Computed values

1. SnPbCSi (Pmm2), 3 + 3 superlattice: r2SCAN average bond length from Pb to its 4 closest atoms 2.495 Å
2. MgPb2ZnTe4 (Cm): PBE average bond length from Pb to its 4 closest atoms 3.215 Å